According to r²SCAN+rVV10, CoCp(CO)2 adsorbed on α-cristobalite SiO2(101) with 4.9 single silanols per nm² (coverage 0.61 per nm², intact) has a shortest donor-H-to-acceptor distance in O-H···O hydrogen bonds from the surface of 2.03 Å, a maximum change in Co–C bond length upon adsorption of 0.022 Å and a maximum change in C–C bond length upon adsorption of 0.011 Å.